Calculated properties

Formula & Symmetry & Case & Method & Result & experiment \\
\hline
ScInN₂ & - & slab model of the (010) surface, thickness ~9 Å, Y replacing the outermost Sc atoms & PBE & conduction band minimum below the vacuum level 2.05 eV & - \\
ZnO & F-43m & (110) surface, 9.7 Å film & r2SCAN & valence band maximum below the vacuum level 6.09 eV & ZnO (P63mc): ionisation energy 7.82 eV (photothreshold) \\